1. a-InGaZnO$_{4}$ at a low density of 5.53 g/cm³, H atom (of a hydroxyl; nearest O at 0.976 and 2.13 Å; its O has Ga at 1.95 Å (which has 4 O), Ga at 2.17 Å (5 O), Zn at 2.20 Å (5 O)) at interstitial H (charge +1; as a hydroxyl; nearest metals Ga at 2.4 Å, Ga at 2.6 Å, Zn at 2.6 Å, Zn at 2.9 Å and Ga at 3.0 Å): HSE06 on r2SCAN geometries (remark: such values missed their lab check, which had only other elements; a learned potential made the glass) quadrupole coupling C_Q of ²H 0.269 MHz, field-gradient asymmetry η 0.04
2. ordered Hf$_{0.5}$Zr$_{0.5}$O$_{2}$ [Pc], silver interstitial, alloy with ordered site occupancies, in the most stable geometry found along its diffusion pathway: DFT-r2SCAN (remark: a rival form or path lies close; the supercell may bias an open shell's anisotropy; not checked against measurements) lowest principal value of the elastic dipole (positive if it expands the crystal) (charge +2, Fermi level at the valence band top) 19.3 eV, middle principal value of the elastic dipole (positive if it expands the crystal) (charge +2, Fermi level at the valence band top) 22.2 eV, highest principal value of the elastic dipole (positive if it expands the crystal) (charge +2, Fermi level at the valence band top) 31.5 eV
3. Ru(tmm) adsorbed on Ru(0001), tmm: trimethylenemethane: r2SCAN+rVV10//rev-vdW-DF2 (remark: the same calculation in rev-vdW-DF2 missed its lab check) formation energy (against Ru(s), CH4(g) and H2(g)) 3.92 eV
4. silanol-terminated SiO$_{2}$ (α-cristobalite, (101) face) with 4.9 single ≡Si–OH sites per nm², O atom (in C2H7O3Si; bonded to H and Si; accepting an H bond from O, donating an H bond to O) of the adsorbed product of the step O-Si(nPr)(OMe)2* + H2O → O-Si(OH)(OMe)2* + C3H8 (earlier: Si(nPr)(OMe)3 binds at O-H and loses OMe as MeOH), adsorbed at an areal density of 0.61/nm²: PBEsol ΔSCF on r2SCAN+rVV10 geometries (remark: not checked against measurements; the product may have lower forms) core-level O 1s binding-energy shift (relative to O bonded to 2 H in gaseous H2O) -1.40 eV
5. monoclinic HfO$_{2}$($\bar{1}$11) hydroxylated to 2.3 bridged and 2.3 terminal OH groups/nm², surface O atom (bonded to H and Hf, and to Si of the adsorbate; 0.1 Å above the adsorbate-free surface's top heavy atom) beside reacted SiCl2 (split into ClSi (on Hf and O) and Cl (on Hf)), adsorbed at an areal density of 0.76/nm²: r2SCAN ΔSCF on r2SCAN+rVV10 geometries (remark: its lab check passed, but had no case like this; other products may be lower) core-level O 1s binding energy (from the vacuum level of the adsorbate-free surface, calibrated to one measured line) 538.09 eV, core-level O 1s binding-energy shift (relative to the substrate's own line) 2.89 eV, initial-state part of the O 1s shift (relative to the substrate's own line) 1.69 eV, final-state (screening) part of the O 1s shift (relative to the substrate's own line) 1.20 eV
6. amorphous mixed oxide of indium, gallium and zinc in the atomic proportions 10:1:1, In atom (bonded to 6 O; 2.63 Å from the defect) at interstitial H (charge -1; as a hydroxyl; nearest metals In at 2.6 Å, In at 2.7 Å, In at 2.7 Å, In at 2.8 Å and In at 2.9 Å): DFT-r2SCAN (remark: not checked against measurements; a learned potential made the glass; it may ionize in a larger cell; metals trap two of the electrons, and in HSE06 such forms are almost never as stable as charge +1; without the cell's charged background, about 0.2 eV higher per unit of positive charge; with the core hole its sign may differ) initial-state In 1s binding-energy shift (relative to its element's mean in the defect-free film) 0.32 eV, initial-state In 1s binding-energy shift (relative to the same atom without the defect) 0.13 eV
7. gas-phase dissociation GeMe3(OMe) → GeMe2(OMe) + CH3: r2SCAN-D4//ωB97X-D3(BJ) (remark: not checked against measurements) bond dissociation energy at 0 K 3.12 eV
8. reactant complex of the gas-phase ligand exchange WH2Cp2 + AlH3 → WH3Cp + AlH2Cp, singlet state: r2SCAN-D4//ωB97X-D3(BJ) (remark: not checked against measurements; strong spin-orbit coupling is left out) enthalpy at 298 K relative to the separated reactants -94.2 kJ/mol
9. α-Al$_{2}$O$_{3}$ [R$\bar{3}$c], ruthenium interstitial, N↑ − N↓ equivalent to 1 μB at q = -1 and 0 μB at q = -2: HSE06 + one-dimensional multiphonon theory (remark: one charge is never the lowest (negative U); such values missed their lab check badly, and real capture can be far faster) direct multiphonon capture cross-section at 300 K (electron capture at charge -1) 2.8e-16 cm², direct multiphonon capture cross-section at 150 K (electron capture at charge -1) 8.5e-17 cm², direct multiphonon capture cross-section at 450 K (electron capture at charge -1) 4.4e-16 cm², direct multiphonon capture coefficient at 300 K (electron capture at charge -1) 5.3e-09 cm³/s, activation energy of the capture cross-section near 300 K (electron capture at charge -1) 0.03 eV
10. P in place of one Ta atom 0.9 Å below the N-terminated ε-TaN(10-11) surface, P relaxes off the site: BEEF-vdW on rescaled rev-vdW-DF2 geometries (remark: the same calculation in rev-vdW-DF2 missed its lab check on pure metals; metastable, as a structure with a displaced host atom lies lower) substitution energy (P taken from gaseous PH3 minus 3/2 H2, Ta returned to solid Ta) 1.82 eV, segregation energy (from the like site 3.3 Å deep, negative if this site is favored) -2.08 eV
11. amorphous mixed oxide of indium, gallium and zinc in the atomic proportions 1:2:1, In atom (bonded to 6 O; 2.46 Å from the defect) at interstitial H (charge -1; as a hydroxyl; nearest metals Ga at 2.3 Å, In at 2.5 Å, Ga at 2.6 Å, In at 2.8 Å and Ga at 2.9 Å): DFT-r2SCAN (remark: not checked against measurements; a learned potential made the glass; it may ionize in a larger cell; metals trap two of the electrons, and in HSE06 such forms are almost never as stable as charge +1; includes a lasting rearrangement of the glass; without the cell's charged background, about 0.2 eV higher per unit of positive charge; with the core hole its sign may differ) initial-state In 1s binding-energy shift (relative to its element's mean in the defect-free film) 0.07 eV, initial-state In 1s binding-energy shift (relative to the same atom without the defect) -0.18 eV
12. the gas-phase ion-pair formation e⁻ + GeMe2Cl → GeMeCl⁺ + CH3⁻ + e⁻: PBE0-D3(BJ)//ωB97X-D3(BJ) (remark: not checked against measurements) thermochemical threshold energy at 0 K 10.51 eV
13. Al(CH3CH(CH2)CH3)2(CH3) adsorbed on Al-terminated γ-TiAl(110): r2SCAN+rVV10//rev-vdW-DF2 (remark: the same calculation in rev-vdW-DF2 missed its lab check on binding energies; the slab's lower magnetic state isn't used) harmonic free energy of adsorption at 10 Pa (200 °C) 0.17 eV, harmonic free energy of adsorption at 10 Pa (300 °C) 0.49 eV, harmonic free energy of adsorption at 10 Pa (400 °C) 0.81 eV
14. loss of one H atom from adsorbed CH$_{3}$CH$_{2}$OH to the Ir(111) surface, leaving CH$_{3}$CH$_{2}$O* and H*: harmonic transition-state theory on r2SCAN+rVV10//rev-vdW-DF2 (remark: the same calculation in rev-vdW-DF2 missed its lab check on barriers) log10 of the forward rate constant in s⁻¹ (200 °C) 6.2, log10 of the forward rate constant in s⁻¹ (300 °C) 7.3, log10 of the forward rate constant in s⁻¹ (400 °C) 8.1, log10 of the backward rate constant in s⁻¹ (300 °C, per site at unit coverages) 6.9, log10 of the reaction probability per collision from the gas (300 °C) -1.0
15. In-doped Ge (Fd-3m, 8.1×10²⁰ cm⁻³, 1.85 at.% substitutional In), periodic neutral impurities, r2SCAN lattice of the undoped host, spin-orbit coupling neglected, conduction band minimum taken at the L point: HSE06 on r2SCAN geometries (remark: not checked against measurements) shift on doping of the lowest level into which the valence band edge splits -0.710 eV, spectral weight of the lowest level into which the valence band edge splits 9 %, shift on doping of the second-lowest level into which the valence band edge splits 0.208 eV, spectral weight of the second-lowest level into which the valence band edge splits 89 %
16. otherwise H-terminated Si(110), reaction H2Se(g) → SeH* + H* (dissociative adsorption) at two bonded surface atoms (bare Si and bare Si), periodic surface cell, 1.25 nm²: r2SCAN+rVV10 Se-Si distance at the transition state (a bond that the reaction forms) 2.48 Å, H-Si distance at the transition state (a bond that the reaction forms) 2.35 Å, Se-H distance at the transition state (a bond that the reaction breaks) 1.56 Å, lower bound on the transition state's imaginary frequency 179 cm-1
17. CuAu-I ordered In$_{0.5}$Ga$_{0.5}$As [P$\bar{4}$m2], lithium interstitial, alloy with ordered site occupancies, in the most stable geometry found along its diffusion pathway: DFT-r2SCAN (remark: a rival form or path lies close; not checked against measurements) lowest principal value of the elastic dipole (positive if it expands the crystal) (charge +1, Fermi level at the valence band top) 2.8 eV, middle principal value of the elastic dipole (positive if it expands the crystal) (charge +1, Fermi level at the valence band top) 4.8 eV, highest principal value of the elastic dipole (positive if it expands the crystal) (charge +1, Fermi level at the valence band top) 4.8 eV
18. Ga$_{2}$O$_{3}$ in the amorphous phase, Ga atom (neighbours O at 1.90, 1.93, 1.94, 1.94, 2.05 and 2.16 Å; nearest metal Ga at 2.99 Å; 4.32 Å from the defect) at an O vacancy (charge +1; the missing O was bonded to 3 Ga; nearest metals Ga at 1.9 Å, Ga at 2.3 Å, Ga at 2.9 Å, Ga at 3.2 Å and Ga at 3.5 Å): HSE06 on r2SCAN geometries (remark: a learned potential made the glass; this form is never the stable one in HSE06) net s spin on the atom (in its PAW sphere) 0.001 electrons, net p spin on the atom (in its PAW sphere) 0.000 electrons, net d spin on the atom (in its PAW sphere) 0.001 electrons
19. Si$_{4}$O$_{5}$N$_{2}$ glass, reaction Si-O + HF → Si-F + H-O of one molecule with one Si-O bond, a single 1.64 Å bond, picked for its low TS energy, between the attacked Si (bound to 3 O, 1 N) and the leaving O (bound to 2 Si, bond angle 125°): PBE0-D3(BJ) on r2SCAN+rVV10 geometries (remark: barely checked against measurements; a learned potential made the glass; probably about 0.2 eV too low, to judge by coupled cluster on molecules; the attacked bond doesn't fully break) transition-state energy (relative to the free gas and the empty glass) 0.42 eV, activation barrier (from the molecule's lowest state beside the bond) 0.60 eV
20. the reaction CH2* → CH* + H* on Ni/Si-terminated NiSi(010) (axes b < a < c): rev-vdW-DF2 (remark: not checked against measurements) reaction energy (each species adsorbed separately) 0.21 eV
21. H-elimination step cyclo[C(CCH)CHCH(O)CHCHCH]* → cyclo[C(CC)CHCH(O)CHCHCH]* + H* on an Mo(111) slab: harmonic transition-state theory on rev-vdW-DF2 (remark: this method missed its lab check on barriers) log10 of the forward rate constant in s⁻¹ (200 °C) 10.6, log10 of the forward rate constant in s⁻¹ (300 °C) 11.1, log10 of the forward rate constant in s⁻¹ (400 °C) 11.5, log10 of the backward rate constant in s⁻¹ (300 °C, per site at unit coverages) 5.1
22. an isolated pair of neutral Sb and Re atoms, lowest electronic state found: scalar-relativistic r2SCAN highest occupied orbital energy (0.4 Å apart) -5.39 eV, highest occupied orbital energy (0.45 Å apart) -5.15 eV, highest occupied orbital energy (0.5 Å apart) -5.09 eV, highest occupied orbital energy (0.6 Å apart) -5.55 eV, highest occupied orbital energy (0.7 Å apart) -5.18 eV, highest occupied orbital energy (0.8 Å apart) -5.14 eV
23. gas-phase reaction HfF4 → HfF3 + F: ωB97M-V//PBE0-D3(BJ) (remark: not checked against measurements) bond dissociation enthalpy at 298 K 665.3 kJ/mol, Gibbs energy of reaction at 298 K and 1 bar 621 kJ/mol, Gibbs energy of reaction at 500 K and 1 bar 591 kJ/mol, Gibbs energy of reaction at 700 K and 1 bar 562 kJ/mol
24. an N dangling bond (backed by three Ga) with added H near the interface of Al2O3 on GaN(0001), 1.3 Å into the GaN from interface 2, the N face, (000-1), of GaN against Al2O3: DFT-HSE06 (remark: one site in one model; a lower structure may be missing; not checked against measurements) passivation reaction energy (negative if exothermic) exchanging atoms with H2 molecules (Fermi level at mid-gap of GaN) -2.46 eV